With r²SCAN, we obtain for Ta5Nb4Pt (space group P4/mmm) a lightness (L*) of 80, an a* coordinate in CIELAB color space of 3, a colour coordinate b* of 7 and a C* of 8.